r²SCAN+rVV10 gives a sheet of PdZrWS6 [Cm] (2 layers) a density of states within about 0.2 eV of the Fermi level of 0.178 states/eV per atom.

r²SCAN predicts that the tetragonal Cu2LaSi2 (100) surface [I4/mmm] (6.2 Å thick) has a density of states within about 0.2 eV of the Fermi level of 0.557 states/eV per atom.

AM05 gives the (010) surface of Ba2GeSi [Amm2] (10.0 Å film) a density of states within about 0.2 eV of the Fermi level of 0.706 states/eV per atom.

GGA-PBEsol gives the tetragonal InAgSe2 (100) surface [P4/nmm] (5.9 Å thick) a density of states within about 0.2 eV of the Fermi level of 0.593 states/eV per atom.

GGA-PBE gives the tetragonal Pt2Si (100) surface [I4/mmm] (5.9 Å thick) a density of states within about 0.2 eV of the Fermi level of 0.377 states/eV per atom.

DFT-LDA predicts that the tetragonal LiInO (110) surface [P4/mmm] (8.3 Å thick) has a density of states within about 0.2 eV of the Fermi level of 0.157 states/eV per atom.

GGA-PBEsol predicts that the orthorhombic RuMg3C4 (100) surface [Immm] (8.5 Å thick) has a density of states within about 0.2 eV of the Fermi level of 0.368 states/eV per atom.

WC predicts that Ti2TaMo3 [Cmmm] has a density of states within about 0.2 eV of the Fermi level of 1.079 states/eV per atom.